Relaxed structures from a DFT study of an N vacancy near the interface of pseudomorphic Al0.5Ga0.5N on GaN(0001)

They can include metastable forms and reference structures, such as a clean host or a free molecule. Learned potentials proposed many of the starting structures, and made any amorphous part.

A periodic cell (Al40Ga120N159, charge +1), relaxed in HSE06:
319
Lattice="12.7344 0 0 0 11.0283 0 0 0 25.6158" pbc="T T T"
N 0.003 1.84 0.721
N 3.183 1.843 0.669
N 6.369 1.841 0.721
N 9.549 1.837 0.678
N 1.595 4.593 0.669
N 4.78 4.598 0.713
N 7.956 4.594 0.676
N 11.145 4.597 0.722
N 3.187 7.353 0.721
N 6.363 7.351 0.676
N 9.552 7.353 0.724
N 12.733 7.352 0.678
N 1.595 10.112 0.722
N 4.773 10.109 0.678
N 7.96 10.111 0.724
N 11.14 10.109 0.679
Ga 1.597 0.925 1.349
Ga 4.768 0.918 1.338
Ga 11.138 0.916 1.338
Ga 0.007 3.679 1.349
Ga 3.179 3.675 1.338
Ga 9.547 3.673 1.339
Ga 1.585 6.429 1.337
Ga 7.954 6.431 1.34
Ga 6.361 9.189 1.34
Ga 12.729 9.189 1.338
Ga 7.966 0.922 1.353
Ga 6.373 3.68 1.354
Ga 4.781 6.437 1.354
Ga 11.148 6.437 1.353
Ga 3.188 9.196 1.353
Ga 9.557 9.194 1.353
N 1.594 0.921 3.3
N 4.772 0.919 3.293
N 7.959 0.92 3.303
N 11.14 0.919 3.294
N 0.002 3.678 3.3
N 3.182 3.676 3.292
N 6.367 3.678 3.301
N 9.548 3.676 3.294
N 1.59 6.432 3.292
N 4.776 6.434 3.301
N 7.955 6.432 3.294
N 11.143 6.435 3.303
N 3.185 9.191 3.302
N 6.364 9.189 3.295
N 9.551 9.192 3.303
N 12.732 9.19 3.294
Ga -0.001 1.838 3.934
Ga 3.184 1.839 3.938
Ga 6.365 1.837 3.936
Ga 9.551 1.839 3.939
Ga 1.592 4.596 3.938
Ga 4.774 4.595 3.937
Ga 7.96 4.596 3.939
Ga 11.142 4.595 3.935
Ga 0 7.353 3.938
Ga 3.181 7.352 3.936
Ga 6.367 7.353 3.94
Ga 9.549 7.352 3.936
Ga 1.59 10.11 3.935
Ga 4.775 10.11 3.939
Ga 7.957 10.109 3.936
Ga 11.143 10.11 3.939
N 3.183 1.838 5.893
N 6.365 1.838 5.891
N 9.549 1.838 5.893
N 12.733 1.838 5.891
N 1.591 4.595 5.893
N 4.773 4.595 5.892
N 7.957 4.595 5.893
N 11.141 4.594 5.891
N -0.001 7.352 5.893
N 3.182 7.352 5.891
N 6.365 7.352 5.894
N 9.548 7.351 5.892
N 1.59 10.109 5.891
N 4.774 10.109 5.893
N 7.957 10.109 5.892
N 11.141 10.109 5.893
Ga 1.589 0.919 6.528
Ga 4.774 0.919 6.529
Ga 7.957 0.918 6.529
Ga 11.141 0.919 6.528
Ga 3.182 3.676 6.529
Ga 6.365 3.675 6.529
Ga 9.549 3.676 6.528
Ga 12.732 3.676 6.528
Ga 1.59 6.433 6.528
Ga 4.773 6.433 6.529
Ga 7.957 6.433 6.529
Ga 11.14 6.432 6.528
Ga 3.181 9.19 6.528
Ga 6.365 9.19 6.529
Ga 9.548 9.19 6.528
Ga 12.733 9.19 6.528
N 1.589 0.918 8.487
N 4.773 0.918 8.486
N 7.955 0.918 8.488
N 11.14 0.919 8.485
N 3.181 3.675 8.486
N 6.364 3.675 8.488
N 9.548 3.675 8.485
N 12.731 3.675 8.487
N 1.589 6.432 8.485
N 4.772 6.432 8.488
N 7.956 6.432 8.486
N 11.139 6.432 8.487
N 3.181 9.189 8.487
N 6.364 9.189 8.486
N 9.547 9.189 8.487
N 12.732 9.189 8.485
Ga 3.182 1.838 9.118
Ga 6.363 1.837 9.121
Ga 9.549 1.838 9.118
Ga 12.73 1.837 9.12
Ga 1.59 4.595 9.118
Ga 4.771 4.594 9.122
Ga 7.957 4.595 9.119
Ga 11.138 4.593 9.12
Ga 3.18 7.351 9.121
Ga 6.365 7.352 9.119
Ga 9.546 7.35 9.121
Ga 12.732 7.352 9.117
Ga 1.588 10.108 9.12
Ga 4.773 10.109 9.119
Ga 7.955 10.108 9.121
Ga 11.141 10.109 9.117
N 3.182 1.838 11.077
N 6.361 1.836 11.083
N 9.549 1.838 11.077
N 12.728 1.835 11.082
N 1.59 4.595 11.077
N 4.769 4.592 11.084
N 7.957 4.595 11.078
N 11.136 4.592 11.082
N 3.178 7.349 11.083
N 9.543 7.349 11.082
N 6.365 7.351 11.078
N 12.733 7.352 11.076
N 1.586 10.106 11.082
N 4.774 10.109 11.078
N 7.952 10.107 11.083
N 11.141 10.109 11.075
Ga 1.59 0.919 11.705
Ga 4.769 0.916 11.717
Ga 7.956 0.919 11.706
Ga 11.136 0.916 11.715
Ga 3.177 3.673 11.717
Ga 6.365 3.676 11.707
Ga 9.544 3.674 11.717
Ga 12.732 3.676 11.705
Ga 1.586 6.431 11.717
Ga 4.773 6.433 11.707
Ga 7.952 6.43 11.719
Ga 11.14 6.433 11.704
Ga 3.181 9.189 11.706
Ga 6.361 9.187 11.717
Ga 9.549 9.19 11.704
Ga 12.728 9.188 11.715
N 1.619 0.935 13.663
N 4.742 0.9 13.69
N 7.984 0.935 13.665
N 11.108 0.9 13.686
N 0.026 3.693 13.663
N 3.149 3.657 13.69
N 6.393 3.692 13.667
N 9.514 3.658 13.689
N 1.558 6.414 13.689
N 4.801 6.448 13.667
N 7.923 6.413 13.692
N 11.168 6.449 13.662
N 3.21 9.205 13.665
N 6.333 9.169 13.69
N 9.577 9.206 13.663
N 12.7 9.171 13.685
Al 3.178 1.836 14.263
Ga 6.365 1.839 14.278
Al 9.546 1.836 14.262
Ga 12.732 1.838 14.274
Al 1.586 4.593 14.263
Ga 4.773 4.595 14.276
Al 7.952 4.592 14.268
Ga 11.14 4.595 14.274
Al 6.36 7.348 14.268
Ga 3.182 7.351 14.278
Ga 9.549 7.352 14.274
Al 12.728 7.351 14.261
Ga 1.589 10.109 14.274
Al 4.77 10.106 14.262
Ga 7.957 10.108 14.275
Al 11.137 10.107 14.261
N 3.147 1.819 16.166
N 9.514 1.817 16.163
N 0.024 1.853 16.237
N 6.391 1.856 16.247
N 1.556 4.574 16.166
N 4.798 4.609 16.246
N 7.917 4.572 16.173
N 11.166 4.61 16.238
N 6.326 7.328 16.173
N 12.697 7.332 16.161
N 3.21 7.364 16.247
N 9.574 7.367 16.238
N 1.616 10.124 16.237
N 4.739 10.088 16.163
N 7.983 10.123 16.239
N 11.106 10.089 16.161
Al 1.591 0.92 16.793
Ga 4.762 0.91 16.796
Al 7.962 0.919 16.794
Ga 11.13 0.911 16.797
Ga 3.169 3.669 16.796
Al 6.361 3.679 16.804
Ga 9.538 3.667 16.798
Al 12.733 3.676 16.793
Ga 1.575 6.428 16.796
Al 4.774 6.428 16.804
Ga 7.948 6.427 16.799
Al 11.143 6.435 16.794
Al 3.183 9.193 16.793
Ga 6.354 9.184 16.798
Al 9.553 9.191 16.794
Ga 12.72 9.184 16.797
N 1.622 0.939 18.692
N 7.991 0.936 18.694
N 0.029 3.695 18.693
N 6.382 3.697 18.725
N 4.8 6.436 18.725
N 11.172 6.452 18.693
N 3.213 9.209 18.693
N 9.582 9.208 18.693
N 4.74 0.896 18.763
N 11.108 0.9 18.762
N 3.146 3.655 18.774
N 9.512 3.656 18.765
N 1.553 6.416 18.762
N 7.923 6.413 18.767
N 6.331 9.166 18.765
N 12.699 9.172 18.761
Ga 0.003 1.842 19.324
Al 3.174 1.825 19.32
Ga 6.372 1.827 19.316
Al 9.544 1.833 19.325
Al 1.574 4.596 19.319
Al 7.953 4.594 19.322
Ga 11.147 4.601 19.323
Al 6.363 7.346 19.322
Ga 3.174 7.362 19.316
Ga 9.558 7.357 19.326
Al 12.721 7.351 19.325
Ga 1.592 10.115 19.323
Al 4.766 10.101 19.324
Ga 7.967 10.108 19.321
Al 11.134 10.106 19.326
Ga 4.761 4.587 19.362
N 3.156 1.821 21.217
N 9.516 1.817 21.222
N 1.562 4.583 21.216
N 7.923 4.577 21.22
N 6.332 7.327 21.22
N 12.695 7.335 21.221
N 4.739 10.087 21.222
N 11.105 10.089 21.221
N 6.403 1.832 21.286
N 0.03 1.86 21.289
N 11.176 4.615 21.288
N 3.195 7.386 21.285
N 9.577 7.366 21.291
N 1.617 10.136 21.288
N 7.992 10.118 21.288
Ga 3.162 3.666 21.834
Al 1.589 0.926 21.862
Ga 4.762 0.905 21.865
Al 7.983 0.902 21.864
Ga 11.136 0.91 21.861
Al 6.491 3.594 21.886
Al 0.003 3.677 21.862
Ga 9.566 3.664 21.863
Ga 1.566 6.434 21.864
Ga 7.956 6.431 21.87
Al 11.146 6.438 21.863
Al 4.763 6.579 21.886
Al 3.175 9.217 21.863
Ga 6.363 9.203 21.864
Al 9.56 9.189 21.863
Ga 12.72 9.188 21.861
N 6.399 3.699 23.74
N 4.81 6.449 23.74
N 1.63 0.944 23.753
N 4.743 0.898 23.815
N 7.994 0.939 23.755
N 11.11 0.901 23.817
N 0.039 3.699 23.753
N 3.165 3.666 23.786
N 9.517 3.657 23.816
N 1.557 6.417 23.815
N 7.926 6.414 23.819
N 11.178 6.454 23.756
N 3.219 9.211 23.754
N 6.332 9.169 23.816
N 9.586 9.211 23.756
N 12.701 9.173 23.818
Ga 0.005 1.843 24.391
Al 3.183 1.834 24.392
Ga 6.373 1.826 24.398
Al 9.55 1.835 24.401
Al 1.587 4.598 24.392
Ga 4.78 4.598 24.39
Al 7.966 4.6 24.403
Ga 11.152 4.601 24.393
Ga 3.174 7.363 24.398
Al 6.374 7.354 24.404
Ga 9.561 7.359 24.394
Al 12.727 7.354 24.4
Ga 1.594 10.117 24.392
Al 4.771 10.105 24.402
Ga 7.969 10.11 24.395
Al 11.139 10.109 24.4

A periodic cell (Al40Ga120N159, net moment 1 μB), relaxed in HSE06:
319
Lattice="12.7344 0 0 0 11.0283 0 0 0 25.6158" pbc="T T T"
N 3.173 1.817 0.699
N 6.36 1.833 0.721
N 9.54 1.83 0.68
N 12.728 1.83 0.73
N 1.572 4.59 0.695
N 4.768 4.589 0.717
N 7.946 4.586 0.673
N 11.133 4.589 0.726
N 3.184 7.341 0.711
N 6.354 7.339 0.664
N 9.544 7.347 0.723
N 12.725 7.343 0.681
N 1.587 10.097 0.726
N 4.767 10.098 0.679
N 7.953 10.103 0.723
N 11.133 10.101 0.68
Ga 4.765 0.904 1.339
Ga 7.955 0.916 1.345
Ga 11.129 0.909 1.335
Ga 3.167 3.663 1.327
Ga 6.362 3.673 1.344
Ga 9.535 3.667 1.332
Ga 1.58 6.425 1.334
Ga 4.774 6.425 1.344
Ga 7.945 6.423 1.327
Ga 11.14 6.429 1.347
Ga 3.183 9.181 1.343
Ga 6.355 9.176 1.327
Ga 9.549 9.187 1.346
Ga 12.721 9.179 1.335
Ga 1.586 0.908 1.355
Ga 12.726 3.671 1.354
N 1.586 0.912 3.308
N 4.77 0.911 3.297
N 7.954 0.915 3.301
N 11.133 0.913 3.295
N 3.176 3.669 3.292
N 6.362 3.672 3.299
N 9.541 3.67 3.293
N 12.728 3.671 3.308
N 1.585 6.429 3.295
N 4.772 6.428 3.299
N 7.95 6.427 3.289
N 11.138 6.429 3.302
N 3.18 9.184 3.3
N 6.36 9.182 3.289
N 9.546 9.186 3.301
N 12.726 9.184 3.295
Ga 3.179 1.833 3.932
Ga 6.361 1.833 3.931
Ga 9.545 1.834 3.933
Ga 12.726 1.831 3.934
Ga 1.587 4.591 3.932
Ga 4.768 4.589 3.928
Ga 7.953 4.591 3.932
Ga 11.134 4.59 3.932
Ga 3.178 7.346 3.931
Ga 6.363 7.347 3.932
Ga 9.543 7.347 3.928
Ga 12.729 7.348 3.934
Ga 1.586 10.101 3.932
Ga 4.772 10.102 3.933
Ga 7.952 10.103 3.928
Ga 11.137 10.105 3.934
N 3.18 1.836 5.891
N 6.364 1.836 5.889
N 9.547 1.836 5.891
N 12.73 1.835 5.892
N 1.588 4.593 5.891
N 4.771 4.593 5.888
N 7.955 4.593 5.89
N 11.138 4.593 5.891
N 3.18 7.349 5.89
N 6.364 7.35 5.89
N 9.546 7.35 5.888
N 12.731 7.35 5.892
N 1.588 10.105 5.891
N 4.772 10.106 5.891
N 7.955 10.107 5.888
N 11.139 10.107 5.892
Ga 1.588 0.916 6.524
Ga 4.772 0.917 6.523
Ga 7.955 0.917 6.524
Ga 11.139 0.917 6.526
Ga 3.18 3.674 6.524
Ga 6.363 3.674 6.524
Ga 9.547 3.674 6.525
Ga 12.73 3.674 6.524
Ga 1.589 6.431 6.524
Ga 4.772 6.43 6.524
Ga 7.956 6.431 6.524
Ga 11.138 6.431 6.524
Ga 3.18 9.187 6.525
Ga 6.364 9.188 6.524
Ga 9.546 9.188 6.524
Ga 12.731 9.188 6.525
N 1.59 0.92 8.484
N 4.774 0.92 8.481
N 7.957 0.92 8.484
N 11.141 0.92 8.483
N 3.182 3.677 8.481
N 6.365 3.677 8.483
N 9.55 3.677 8.482
N 12.733 3.677 8.484
N 1.59 6.434 8.482
N 4.774 6.434 8.484
N 7.958 6.434 8.481
N 11.141 6.434 8.484
N 3.182 9.191 8.485
N 6.366 9.191 8.481
N 9.549 9.191 8.483
N 12.733 9.191 8.482
Ga 3.183 1.84 9.115
Ga 6.365 1.838 9.118
Ga 9.551 1.84 9.116
Ga 12.732 1.839 9.119
Ga 1.592 4.596 9.115
Ga 4.773 4.595 9.118
Ga 7.959 4.596 9.115
Ga 11.141 4.595 9.119
Ga 0 7.354 9.116
Ga 3.181 7.352 9.118
Ga 6.367 7.354 9.114
Ga 9.549 7.353 9.118
Ga 1.589 10.11 9.119
Ga 4.775 10.111 9.115
Ga 7.957 10.11 9.117
Ga 11.142 10.111 9.116
N -0.001 1.841 11.08
N 3.187 1.843 11.072
N 6.365 1.84 11.078
N 9.554 1.843 11.073
N 1.595 4.599 11.072
N 4.774 4.598 11.077
N 7.963 4.599 11.072
N 11.142 4.597 11.079
N 0.003 7.357 11.073
N 3.181 7.355 11.078
N 6.371 7.357 11.071
N 9.55 7.354 11.078
N 1.59 10.113 11.079
N 4.778 10.116 11.072
N 7.958 10.112 11.077
N 11.146 10.114 11.073
Ga 1.596 0.925 11.708
Ga 4.773 0.923 11.717
Ga 7.962 0.925 11.705
Ga 11.142 0.922 11.717
Ga 0.004 3.682 11.708
Ga 3.182 3.679 11.716
Ga 6.37 3.681 11.704
Ga 9.55 3.679 11.717
Ga 1.59 6.434 11.716
Ga 4.778 6.439 11.703
Ga 7.959 6.435 11.714
Ga 11.146 6.438 11.706
Ga -0.001 9.193 11.716
Ga 3.186 9.196 11.703
Ga 6.366 9.194 11.713
Ga 9.554 9.195 11.705
N 1.627 0.946 13.663
N 4.747 0.911 13.685
N 7.993 0.945 13.66
N 11.117 0.908 13.684
N 0.037 3.701 13.664
N 3.158 3.666 13.682
N 6.402 3.701 13.658
N 9.526 3.666 13.684
N 1.564 6.419 13.683
N 7.934 6.422 13.68
N 4.809 6.46 13.657
N 11.177 6.456 13.661
N 3.217 9.217 13.657
N 6.34 9.182 13.679
N 9.585 9.214 13.659
N 12.708 9.179 13.684
Ga 0.006 1.847 14.282
Al 3.187 1.85 14.272
Ga 6.373 1.848 14.279
Al 9.554 1.845 14.266
Al 1.599 4.599 14.272
Ga 4.782 4.604 14.276
Al 7.962 4.601 14.265
Ga 11.151 4.603 14.282
Al 0.003 7.357 14.266
Ga 3.187 7.363 14.272
Al 6.372 7.361 14.257
Ga 9.558 7.36 14.277
Ga 1.597 10.12 14.278
Al 4.777 10.117 14.262
Ga 7.966 10.119 14.276
Al 11.146 10.115 14.265
N 6.348 7.348 16.149
N 3.158 1.84 16.172
N 9.525 1.829 16.162
N 0.034 1.865 16.24
N 6.4 1.866 16.237
N 1.576 4.581 16.172
N 4.814 4.628 16.23
N 7.933 4.585 16.161
N 11.181 4.618 16.241
N 12.708 7.341 16.162
N 3.211 7.382 16.227
N 9.587 7.376 16.236
N 1.624 10.139 16.236
N 4.747 10.101 16.158
N 7.994 10.137 16.234
N 11.116 10.099 16.162
Al 1.604 0.936 16.804
Ga 4.769 0.924 16.805
Al 7.969 0.933 16.798
Ga 11.139 0.922 16.806
Al 0.019 3.688 16.809
Ga 3.201 3.692 16.837
Al 6.373 3.693 16.802
Ga 9.547 3.68 16.808
Ga 1.588 6.433 16.806
Ga 7.955 6.436 16.8
Al 11.155 6.443 16.801
Al 4.787 6.455 16.778
Al 3.192 9.205 16.796
Ga 6.363 9.197 16.799
Al 9.561 9.201 16.798
Ga 12.731 9.193 16.805
N 7.999 0.949 18.692
N 1.633 0.955 18.697
N 0.054 3.704 18.706
N 6.41 3.703 18.696
N 4.816 6.516 18.654
N 11.183 6.458 18.696
N 3.217 9.228 18.691
N 9.59 9.216 18.694
N 4.747 0.908 18.763
N 11.116 0.908 18.767
N 3.204 3.69 18.808
N 9.527 3.668 18.77
N 1.566 6.418 18.766
N 7.933 6.422 18.762
N 6.345 9.192 18.758
N 12.707 9.177 18.765
Ga 0.015 1.85 19.338
Al 9.55 1.843 19.331
Al 3.189 1.851 19.345
Ga 6.375 1.851 19.317
Al 7.953 4.599 19.332
Ga 11.164 4.605 19.335
Al 0.002 7.352 19.333
Ga 3.193 7.373 19.309
Al 6.371 7.37 19.315
Ga 9.566 7.362 19.33
Ga 1.602 10.127 19.332
Al 4.773 10.115 19.328
Ga 7.974 10.126 19.328
Al 11.142 10.111 19.332
Al 1.616 4.595 19.355
Ga 4.848 4.691 19.437
N 3.127 1.774 21.229
N 9.513 1.819 21.225
N 1.584 4.556 21.247
N 7.903 4.568 21.231
N 12.704 7.32 21.227
N 6.353 7.36 21.213
N 4.74 10.084 21.223
N 11.107 10.085 21.226
N 0.025 1.848 21.3
N 6.387 1.847 21.283
N 11.176 4.607 21.298
N 3.213 7.362 21.276
N 9.583 7.365 21.293
N 1.615 10.112 21.295
N 7.995 10.135 21.292
Al 4.797 6.479 21.801
Al 1.583 0.904 21.872
Ga 4.749 0.908 21.865
Al 7.966 0.923 21.861
Ga 11.129 0.909 21.864
Ga 3.234 3.628 21.916
Al 6.361 3.643 21.862
Al 0.015 3.671 21.871
Ga 9.542 3.667 21.864
Ga 1.586 6.406 21.865
Ga 7.95 6.427 21.857
Al 11.15 6.43 21.864
Al 3.186 9.191 21.859
Ga 6.363 9.204 21.861
Al 9.556 9.191 21.862
Ga 12.721 9.172 21.862
N 6.387 3.695 23.746
N 4.809 6.42 23.701
N 1.613 0.919 23.768
N 4.73 0.888 23.825
N 7.983 0.936 23.756
N 11.098 0.892 23.823
N 0.019 3.686 23.766
N 9.506 3.65 23.821
N 1.551 6.401 23.823
N 7.922 6.408 23.814
N 11.171 6.446 23.76
N 3.215 9.194 23.754
N 6.327 9.162 23.818
N 9.579 9.205 23.758
N 12.692 9.159 23.822
N 3.107 3.624 23.893
Al 3.161 1.809 24.42
Ga 6.358 1.83 24.387
Al 9.538 1.83 24.397
Ga 12.731 1.831 24.394
Al 1.565 4.581 24.414
Ga 4.75 4.573 24.376
Al 7.947 4.59 24.391
Ga 11.137 4.591 24.39
Ga 3.185 7.336 24.371
Al 6.358 7.336 24.379
Al 12.725 7.341 24.398
Ga 9.552 7.35 24.386
Ga 1.589 10.094 24.39
Al 4.765 10.095 24.396
Ga 7.958 10.106 24.387
Al 11.133 10.1 24.397

A periodic cell (Al40Ga120N159, charge -1), relaxed in HSE06:
319
Lattice="12.7344 0 0 0 11.0283 0 0 0 25.6158" pbc="T T T"
N 3.164 1.826 0.703
N 9.531 1.84 0.678
N 12.717 1.843 0.736
N 6.352 1.853 0.698
N 1.551 4.609 0.717
N 4.761 4.6 0.723
N 7.927 4.593 0.653
N 11.116 4.602 0.731
N 3.161 7.362 0.742
N 6.352 7.358 0.686
N 9.532 7.357 0.724
N 12.708 7.359 0.688
N 1.574 10.114 0.732
N 4.759 10.112 0.682
N 7.943 10.117 0.722
N 11.121 10.113 0.683
Ga 4.76 0.922 1.324
Ga 7.941 0.931 1.33
Ga 11.118 0.92 1.331
Ga 3.157 3.676 1.313
Ga 6.348 3.685 1.336
Ga 9.516 3.678 1.319
Ga 1.562 6.442 1.345
Ga 4.763 6.438 1.335
Ga 7.934 6.428 1.32
Ga 11.126 6.441 1.345
Ga 3.172 9.202 1.347
Ga 6.347 9.192 1.329
Ga 9.536 9.197 1.34
Ga 12.71 9.193 1.333
Ga 1.578 0.923 1.353
Ga 12.709 3.682 1.356
N 1.578 0.922 3.311
N 4.766 0.921 3.292
N 7.946 0.924 3.293
N 11.126 0.92 3.296
N 3.167 3.678 3.29
N 6.356 3.679 3.298
N 9.531 3.678 3.288
N 12.717 3.678 3.313
N 1.574 6.439 3.307
N 4.764 6.437 3.3
N 7.944 6.431 3.288
N 11.13 6.437 3.305
N 3.174 9.197 3.307
N 6.354 9.192 3.294
N 9.539 9.193 3.301
N 12.719 9.192 3.299
Ga 3.174 1.842 3.925
Ga 6.355 1.841 3.925
Ga 9.537 1.842 3.925
Ga 12.719 1.838 3.931
Ga 1.58 4.597 3.928
Ga 4.76 4.596 3.92
Ga 7.945 4.597 3.928
Ga 11.124 4.597 3.927
Ga 3.172 7.356 3.927
Ga 6.356 7.353 3.925
Ga 9.535 7.353 3.924
Ga 12.72 7.356 3.936
Ga 1.578 10.111 3.931
Ga 4.766 10.114 3.93
Ga 7.946 10.113 3.923
Ga 11.13 10.112 3.931
N 3.178 1.838 5.888
N 6.361 1.838 5.887
N 9.544 1.839 5.887
N 12.727 1.837 5.892
N 1.585 4.595 5.891
N 4.769 4.595 5.885
N 7.952 4.595 5.889
N 11.134 4.596 5.889
N 3.177 7.353 5.89
N 6.362 7.352 5.887
N 9.543 7.353 5.887
N 12.727 7.353 5.895
N 1.585 10.108 5.892
N 4.77 10.11 5.89
N 7.953 10.11 5.885
N 11.136 10.11 5.891
Ga 1.586 0.919 6.521
Ga 4.77 0.92 6.52
Ga 7.953 0.919 6.52
Ga 11.136 0.919 6.522
Ga 3.178 3.676 6.519
Ga 6.36 3.676 6.519
Ga 9.544 3.676 6.521
Ga 12.728 3.676 6.521
Ga 1.586 6.433 6.521
Ga 4.769 6.433 6.519
Ga 7.953 6.434 6.52
Ga 11.135 6.433 6.522
Ga 3.178 9.19 6.522
Ga 6.362 9.19 6.519
Ga 9.544 9.19 6.52
Ga 12.728 9.191 6.525
N 1.592 0.917 8.482
N 4.776 0.917 8.478
N 7.959 0.916 8.48
N 11.143 0.917 8.479
N 0 3.674 8.481
N 3.184 3.674 8.477
N 6.367 3.674 8.48
N 9.552 3.674 8.479
N 1.592 6.432 8.48
N 4.775 6.431 8.48
N 7.959 6.432 8.478
N 11.143 6.431 8.482
N 0 9.189 8.482
N 3.183 9.188 8.483
N 6.367 9.188 8.476
N 9.551 9.188 8.48
Ga 0 1.836 9.117
Ga 3.185 1.837 9.113
Ga 6.367 1.834 9.115
Ga 9.553 1.836 9.112
Ga 1.594 4.594 9.114
Ga 4.775 4.592 9.115
Ga 7.961 4.594 9.112
Ga 11.144 4.592 9.116
Ga 3.183 7.349 9.117
Ga 9.551 7.35 9.116
Ga 0.003 7.351 9.116
Ga 6.368 7.351 9.111
Ga 1.592 10.107 9.119
Ga 4.777 10.107 9.113
Ga 7.958 10.105 9.115
Ga 11.144 10.108 9.115
N 0.006 1.833 11.076
N 3.192 1.836 11.067
N 6.371 1.83 11.073
N 9.562 1.833 11.066
N 1.602 4.593 11.069
N 4.78 4.59 11.072
N 7.97 4.593 11.066
N 11.151 4.59 11.074
N 3.187 7.347 11.075
N 6.375 7.35 11.065
N 9.557 7.347 11.073
N 0.01 7.35 11.072
N 1.597 10.105 11.078
N 4.783 10.104 11.068
N 7.963 10.1 11.073
N 11.152 10.106 11.071
Ga 1.603 0.917 11.71
Ga 4.777 0.911 11.714
Ga 7.97 0.913 11.7
Ga 11.15 0.913 11.717
Ga 0.013 3.674 11.709
Ga 3.189 3.67 11.716
Ga 6.377 3.672 11.7
Ga 9.56 3.669 11.71
Ga 1.598 6.427 11.721
Ga 4.784 6.43 11.704
Ga 7.963 6.431 11.711
Ga 11.153 6.43 11.706
Ga 0.006 9.185 11.72
Ga 3.192 9.186 11.71
Ga 6.371 9.184 11.717
Ga 9.56 9.187 11.706
N 8.008 0.924 13.648
N 6.416 3.685 13.649
N 1.639 0.933 13.661
N 4.752 0.892 13.675
N 11.13 0.895 13.681
N 0.051 3.689 13.66
N 3.169 3.653 13.676
N 9.543 3.65 13.67
N 1.576 6.409 13.685
N 4.818 6.446 13.652
N 7.941 6.416 13.671
N 11.188 6.447 13.657
N 3.225 9.201 13.662
N 6.347 9.165 13.681
N 9.595 9.202 13.657
N 12.719 9.169 13.685
Al 7.982 4.593 14.245
Ga 0.02 1.835 14.287
Al 3.198 1.838 14.276
Ga 6.383 1.822 14.262
Al 9.565 1.83 14.262
Al 1.613 4.588 14.278
Ga 4.793 4.59 14.276
Ga 11.164 4.591 14.281
Al 0.014 7.347 14.271
Ga 3.202 7.345 14.291
Al 6.376 7.343 14.27
Ga 9.567 7.347 14.282
Ga 1.609 10.109 14.29
Al 4.786 10.102 14.272
Ga 7.973 10.1 14.282
Al 11.155 10.103 14.27
N 7.97 4.58 16.123
N 0.051 1.849 16.24
N 3.173 1.827 16.169
N 6.415 1.821 16.201
N 9.538 1.81 16.154
N 1.595 4.57 16.17
N 4.84 4.598 16.218
N 11.2 4.607 16.232
N 6.345 7.32 16.163
N 12.719 7.332 16.164
N 3.233 7.357 16.244
N 9.597 7.361 16.235
N 1.64 10.128 16.245
N 4.758 10.081 16.165
N 8.001 10.107 16.235
N 11.126 10.085 16.163
Al 6.421 3.654 16.743
Al 1.627 0.929 16.823
Ga 4.781 0.91 16.813
Al 7.983 0.907 16.796
Ga 11.154 0.91 16.811
Al 0.037 3.677 16.808
Ga 9.566 3.664 16.801
Ga 1.6 6.421 16.819
Al 4.799 6.405 16.83
Ga 7.962 6.418 16.806
Al 11.166 6.43 16.807
Ga 0.009 9.184 16.816
Al 3.206 9.184 16.813
Ga 6.367 9.166 16.822
Al 9.572 9.184 16.806
Ga 3.225 3.681 16.857
N 6.549 3.616 18.573
N 8.028 0.9 18.686
N 1.661 0.958 18.716
N 0.067 3.695 18.693
N 4.816 6.414 18.716
N 11.19 6.45 18.699
N 3.228 9.206 18.701
N 9.6 9.197 18.697
N 4.758 0.9 18.768
N 11.136 0.895 18.766
N 9.573 3.646 18.753
N 3.22 3.691 18.808
N 1.566 6.419 18.769
N 7.935 6.405 18.763
N 6.339 9.147 18.783
N 12.719 9.178 18.771
Ga 0.031 1.85 19.344
Ga 6.411 1.827 19.301
Al 9.564 1.823 19.327
Al 7.995 4.57 19.303
Ga 11.186 4.594 19.34
Ga 3.208 7.34 19.339
Ga 9.564 7.345 19.337
Al 0.005 7.352 19.344
Ga 1.62 10.129 19.346
Al 4.775 10.106 19.344
Ga 7.975 10.089 19.339
Al 11.147 10.102 19.338
Al 3.215 1.886 19.383
Al 1.623 4.595 19.358
Al 6.343 7.307 19.361
Ga 5 4.525 19.505
N 9.517 1.804 21.221
N 1.46 4.606 21.227
N 7.982 4.571 21.2
N 12.672 7.358 21.235
N 4.728 10.107 21.236
N 11.096 10.091 21.23
N 6.416 1.825 21.268
N 0.021 1.868 21.306
N 3.168 1.931 21.273
N 11.161 4.618 21.301
N 6.249 7.266 21.259
N 3.157 7.418 21.295
N 9.557 7.367 21.298
N 7.972 10.099 21.301
N 1.617 10.175 21.306
Al 6.38 3.684 21.692
Al 7.963 0.904 21.855
Ga 11.134 0.913 21.864
Al 1.619 0.988 21.874
Ga 4.75 0.955 21.859
Ga 9.55 3.66 21.859
Al 12.716 3.689 21.878
Ga 1.551 6.436 21.869
Al 4.614 6.361 21.925
Ga 7.915 6.413 21.852
Al 11.13 6.441 21.864
Al 3.171 9.224 21.869
Ga 6.321 9.155 21.864
Al 9.545 9.186 21.866
Ga 12.723 9.207 21.865
Ga 3.206 3.957 21.957
N 6.345 3.727 23.651
N 1.604 0.944 23.773
N 4.721 0.909 23.825
N 7.976 0.947 23.753
N 11.091 0.903 23.827
N 9.488 3.656 23.821
N 12.731 3.703 23.779
N 1.528 6.421 23.84
N 7.903 6.42 23.817
N 4.786 6.483 23.813
N 11.154 6.459 23.765
N 3.198 9.223 23.77
N 6.317 9.178 23.826
N 9.569 9.215 23.764
N 12.682 9.179 23.828
N 3.074 3.644 23.944
Ga 6.345 1.87 24.342
Al 3.152 1.839 24.41
Al 9.528 1.839 24.39
Ga 12.722 1.849 24.393
Al 1.542 4.6 24.434
Ga 4.724 4.602 24.363
Al 7.911 4.595 24.354
Ga 11.114 4.603 24.39
Ga 3.155 7.369 24.403
Al 6.346 7.361 24.398
Ga 9.532 7.357 24.382
Al 12.707 7.358 24.399
Ga 1.577 10.123 24.389
Al 4.756 10.118 24.393
Ga 7.944 10.121 24.379
Al 11.121 10.113 24.396
